DFT results

| Compound | System | Functional | Remark | Result |
|---|---|---|---|---|
| In-Ga-Zn oxide (amorphous, 2:3:1 metal atomic ratio) | O atom (bonded to 1 In and 2 Ga; 2.94 Å from the defect) at interstitial H (charge -1; as a hydroxyl; nearest metals Zn at 2.4 Å, Ga at 2.6 Å, In at 2.7 Å, In at 2.8 Å and Ga at 3.0 Å) | r2SCAN | such values missed their lab check; a learned potential made the glass; it may ionize in a larger cell; metals trap two of the electrons, and in HSE06 such forms are almost never as stable as charge +1 | quadrupole coupling C_Q of ¹⁷O 6.33 MHz; field-gradient asymmetry η 0.25 |
| In-Ga-Zn oxide (amorphous, 1:2:1 metal atomic ratio) | O atom (bonded to 3 Ga; to 3 Ga and 1 Zn without the defect; 3.62 Å from the defect) at an O vacancy holding one H (charge -1; as H on metal; the missing O was bonded to 2 Ga and 1 Zn; nearest metals Ga at 1.4 Å, Ga at 2.1 Å, Zn at 2.6 Å, Ga at 2.9 Å and Ga at 3.1 Å) | r2SCAN | such values missed their lab check; a learned potential made the glass; it may ionize in a larger cell; metals trap two of the electrons, and in HSE06 such forms are almost never as stable as charge +1 | quadrupole coupling C_Q of ¹⁷O 3.96 MHz; field-gradient asymmetry η 0.14 |
| amorphous In-Zn mixed oxide with a molar In-to-Zn ratio of 2:1 | O atom (of a hydroxyl; neighbours Zn at 2.06 Å (which has 4 O), In at 2.19 Å (6 O); H at 0.995 Å; 1.0 Å from the defect) at interstitial H (charge -1; as a hydroxyl; nearest metals Zn at 2.4 Å, In at 2.8 Å, In at 2.9 Å, In at 3.0 Å and In at 3.1 Å) | LAK on r2SCAN geometries | such values missed their lab check; a learned potential made the glass; metals trap two of the electrons, and in HSE06 such forms are almost never as stable as charge +1 | quadrupole coupling C_Q of ¹⁷O -4.80 MHz; field-gradient asymmetry η 0.36 |
| amorphous In-Ga mixed oxide with a molar In-to-Ga ratio of 3:1 | O atom (bonded to 2 In and 2 Ga at 1.84 to 2.43 Å), quenched sample no. 7, free of defects | r2SCAN | such values missed their lab check; a learned potential made the glass | quadrupole coupling C_Q of ¹⁷O -3.77 MHz; field-gradient asymmetry η 0.59 |
| amorphous In-Ga oxide (In:Ga = 1:2) | O atom (bonded to 3 Ga; 2.88 Å from the defect) at an O vacancy holding one H (charge +1; as H on metal; the missing O was bonded to 3 Ga; nearest metals Ga at 1.6 Å, Ga at 2.8 Å, Ga at 2.9 Å, In at 3.1 Å and Ga at 3.5 Å) | HSE06 on r2SCAN geometries | such values missed their lab check; a learned potential made the glass | quadrupole coupling C_Q of ¹⁷O 5.38 MHz |
| amorphous Ga-Zn mixed oxide with a molar Ga-to-Zn ratio of 2:1 | O atom (bonded to 2 Ga and 2 Zn; 3.09 Å from the defect) at interstitial H (charge +1; as a hydroxyl; nearest metals Ga at 2.4 Å, Zn at 2.5 Å, Ga at 2.5 Å, Ga at 2.6 Å and Zn at 3.3 Å) | r2SCAN | such values missed their lab check; a learned potential made the glass; the sign means little, as η is near 1 | quadrupole coupling C_Q of ¹⁷O 3.22 MHz; field-gradient asymmetry η 0.99 |
| amorphous In-Zn mixed oxide with a molar In-to-Zn ratio of 1:3 | O atom (bonded to 4 Zn; 3.46 Å from the defect) at interstitial H (charge -1; as a hydroxyl; nearest metals In at 2.5 Å, Zn at 2.5 Å, Zn at 2.6 Å, Zn at 2.6 Å and Zn at 2.7 Å) | LAK on r2SCAN geometries | such values missed their lab check; a learned potential made the glass; it may ionize in a larger cell; metals trap two of the electrons, and in HSE06 such forms are almost never as stable as charge +1; includes a lasting rearrangement of the glass | quadrupole coupling C_Q of ¹⁷O -1.66 MHz |
| amorphous Ga-Zn oxide (Ga:Zn = 5:1) | O atom (bonded to 2 Ga and 1 Zn; 3.44 Å from the defect) at an O vacancy (charge +2; the missing O was bonded to 2 Ga and 1 Zn; nearest metals Ga at 1.6 Å, Ga at 2.4 Å, Zn at 2.8 Å, Ga at 3.4 Å and Ga at 3.6 Å) | HSE06 on r2SCAN geometries | such values missed their lab check; a learned potential made the glass | quadrupole coupling C_Q of ¹⁷O 6.21 MHz |
| non-crystalline Ga₂O₃ | O atom (bonded to 3 Ga; 2.71 Å from the defect) at interstitial H (charge -1; as H on metal; nearest metals Ga at 1.5 Å, Ga at 2.2 Å, Ga at 2.7 Å, Ga at 2.8 Å and Ga at 2.9 Å) | LAK on r2SCAN geometries | such values missed their lab check; a learned potential made the glass; usually not the lowest form at this charge | quadrupole coupling C_Q of ¹⁷O 4.68 MHz |
| amorphous In-Ga-Zn oxide (In:Ga:Zn = 4:1:1) | O atom (bonded to 4 In; 2.68 Å from the defect) at an O vacancy holding two H (charge 0; as two H on metals; the missing O was bonded to 3 In; nearest metals In at 2.1 Å, In at 2.2 Å, In at 2.2 Å, In at 3.0 Å and In at 3.4 Å) | r2SCAN | such values missed their lab check; a learned potential made the glass | quadrupole coupling C_Q of ¹⁷O 2.08 MHz; field-gradient asymmetry η 0.66 |
| In-Ga-Zn oxide (amorphous, 1:4:1 metal atomic ratio) | O atom (bonded to 3 Ga; 3.05 Å from the defect) at an O vacancy (charge +2; the missing O was bonded to 3 Ga; nearest metals Ga at 1.6 Å, Ga at 2.3 Å, Ga at 3.0 Å, Ga at 3.2 Å and Ga at 3.3 Å) | r2SCAN | such values missed their lab check; a learned potential made the glass; includes a lasting rearrangement of the glass | quadrupole coupling C_Q of ¹⁷O 5.42 MHz; field-gradient asymmetry η 0.22 |
| In-Ga-Zn oxide (amorphous, 1:1:2 metal atomic ratio) | O atom (bonded to 2 In and 2 Zn; 2.74 Å from the defect) at an O vacancy holding one H (charge -1; as H on metal; the missing O was bonded to 1 In, 1 Ga and 2 Zn; nearest metals In at 1.6 Å, Ga at 1.6 Å, Zn at 2.5 Å, Ga at 2.9 Å and Zn at 2.9 Å) | r2SCAN | such values missed their lab check; a learned potential made the glass; metals trap two of the electrons, and in HSE06 such forms are almost never as stable as charge +1 | quadrupole coupling C_Q of ¹⁷O 1.51 MHz; field-gradient asymmetry η 0.67 |
| low-density a-InGaZnO₄ (ρ = 5.53 g/cm³) | O atom (bonded to 3 Ga; 3.93 Å from the defect) at an O vacancy holding one H (charge -1; as H on metal; the missing O was bonded to 1 Ga and 2 Zn; nearest metals Zn at 1.2 Å, Zn at 1.8 Å, Ga at 1.9 Å, Zn at 3.3 Å and Ga at 3.8 Å) | r2SCAN | such values missed their lab check; a learned potential made the glass; it may ionize in a larger cell; metals trap two of the electrons, and in HSE06 such forms are almost never as stable as charge +1 | quadrupole coupling C_Q of ¹⁷O 4.09 MHz; field-gradient asymmetry η 0.66 |
| amorphous In-Ga mixed oxide with a molar In-to-Ga ratio of 2:1 | O atom (bonded to 2 In and 2 Ga; 2.64 Å from the defect) at an O vacancy (charge +2; the missing O was bonded to 2 In and 2 Ga; nearest metals In at 2.1 Å, Ga at 2.2 Å, In at 2.2 Å, Ga at 2.5 Å and Ga at 3.7 Å) | HSE06 on r2SCAN geometries | such values missed their lab check; a learned potential made the glass; the sign means little, as η is near 1 | quadrupole coupling C_Q of ¹⁷O 2.68 MHz |
| amorphous Ga-Zn oxide (Ga:Zn = 1:1) | O atom (bonded to 2 Ga and 1 Zn; 2.46 Å from the defect) at interstitial H (charge +1; as a hydroxyl; nearest metals Zn at 2.4 Å, Zn at 2.4 Å, Zn at 2.4 Å, Zn at 2.7 Å and Ga at 2.7 Å) | HSE06 on r2SCAN geometries | such values missed their lab check; a learned potential made the glass | quadrupole coupling C_Q of ¹⁷O 5.29 MHz |
| In-Ga-Zn oxide (amorphous, 2:1:3 metal atomic ratio) | O atom (bonded to 2 In and 1 Zn at 1.97 to 2.10 Å), quenched sample no. 3, free of defects | HSE06 on r2SCAN geometries | such values missed their lab check; a learned potential made the glass | quadrupole coupling C_Q of ¹⁷O 4.54 MHz |
| amorphous In-Zn mixed oxide with a molar In-to-Zn ratio of 1:1 | O atom (bonded to 2 In and 2 Zn; 3.49 Å from the defect) at an O vacancy holding two H (charge +2; as one H on metal and a hydroxyl; the missing O was bonded to 2 In and 2 Zn; nearest metals Zn at 1.9 Å, In at 2.1 Å, Zn at 2.6 Å, In at 3.0 Å and In at 3.6 Å) | r2SCAN | such values missed their lab check; a learned potential made the glass | quadrupole coupling C_Q of ¹⁷O 3.03 MHz; field-gradient asymmetry η 0.23 |
| amorphous In-Ga mixed oxide with a molar In-to-Ga ratio of 1:5 | O atom (bonded to 1 In and 2 Ga; 3.77 Å from the defect) at interstitial H (charge -1; as a hydroxyl; nearest metals Ga at 2.2 Å, Ga at 2.4 Å, In at 2.7 Å, In at 3.0 Å and Ga at 3.2 Å) | LAK on r2SCAN geometries | such values missed their lab check; a learned potential made the glass; metals trap two of the electrons, and in HSE06 such forms are almost never as stable as charge +1; includes a lasting rearrangement of the glass; the sign means little, as η is near 1 | quadrupole coupling C_Q of ¹⁷O 4.13 MHz |
| In-Ga-Zn oxide (amorphous, 3:1:2 metal atomic ratio) | O atom (bonded to 3 In and 1 Zn; to 4 In without the defect; 3.74 Å from the defect) at interstitial H (charge -1; as H on metal; nearest metals Zn at 1.6 Å, Zn at 1.8 Å, Zn at 3.0 Å, Zn at 3.6 Å and Ga at 3.7 Å) | HSE06 on r2SCAN geometries | such values missed their lab check; a learned potential made the glass; usually not the lowest form at this charge; includes a lasting rearrangement of the glass | quadrupole coupling C_Q of ¹⁷O 2.52 MHz |
| In-Ga-Zn oxide (amorphous, 3:2:1 metal atomic ratio) | O atom (of a hydroxyl; neighbours Ga at 1.97 Å (which has 5 O), In at 2.22 Å (6 O), In at 2.47 Å (6 O); H at 0.975 Å; 0.97 Å from the defect) at interstitial H (charge +1; as a hydroxyl; nearest metals Ga at 2.4 Å, In at 2.6 Å, Ga at 2.7 Å, Ga at 2.7 Å and In at 3.2 Å) | HSE06 on r2SCAN geometries | such values missed their lab check; a learned potential made the glass; the sign means little, as η is near 1 | quadrupole coupling C_Q of ¹⁷O -5.91 MHz; field-gradient asymmetry η 0.91 |
| amorphous Ga-Zn mixed oxide with a molar Ga-to-Zn ratio of 1:2 | O atom (bonded to 1 Ga and 3 Zn; 2.63 Å from the defect) at an O vacancy holding one H (charge -1; as H on metal; the missing O was bonded to 2 Ga and 1 Zn; nearest metals Zn at 1.8 Å, Ga at 1.9 Å, Ga at 2.1 Å, Zn at 2.7 Å and Ga at 3.4 Å) | r2SCAN | such values missed their lab check; a learned potential made the glass; metals trap two of the electrons, and in HSE06 such forms are almost never as stable as charge +1 | quadrupole coupling C_Q of ¹⁷O -1.47 MHz; field-gradient asymmetry η 0.66 |
| amorphous In-Zn mixed oxide with a molar In-to-Zn ratio of 5:1 | O atom (neighbours Zn at 1.99 Å (which has 4 O), In at 2.11 Å (6 O), In at 2.12 Å (5 O); 3.23 Å from the defect) at an O vacancy (charge 0; the missing O was bonded to 3 In and 1 Zn; nearest metals In at 2.0 Å, In at 2.2 Å, In at 2.5 Å, Zn at 3.3 Å and In at 3.5 Å) | LAK on r2SCAN geometries | such values missed their lab check; a learned potential made the glass; it may ionize in a larger cell | quadrupole coupling C_Q of ¹⁷O 4.30 MHz; field-gradient asymmetry η 0.56 |
| amorphous In-Ga-Zn oxide (In:Ga:Zn = 1:1:4) | O atom (bonded to 1 In, 1 Ga and 1 Zn at 1.82 to 2.07 Å), defect-free, quenched sample 5 | HSE06 on r2SCAN geometries | such values missed their lab check; a learned potential made the glass | quadrupole coupling C_Q of ¹⁷O 5.13 MHz |
| amorphous In-Ga oxide (In:Ga = 1:1) | O atom (bonded to 1 In and 2 Ga; 3.19 Å from the defect) at interstitial H (charge -1; as H on metal; nearest metals Ga at 1.7 Å, In at 1.8 Å, Ga at 2.7 Å, In at 3.1 Å and Ga at 3.3 Å) | r2SCAN | such values missed their lab check; a learned potential made the glass; usually not the lowest form at this charge; includes a lasting rearrangement of the glass | quadrupole coupling C_Q of ¹⁷O 5.67 MHz; field-gradient asymmetry η 0.16 |